TiN(111)/a-HfO2/TiN(111) MIM stack with an additional O areal density of 5.2 nm⁻², interface index 1 by PBEsol (remark: one small model of the interface; the same calculation in HSE06 failed its lab check) => n-type Schottky barrier height (metal Fermi level to oxide CBM) 0.34 eV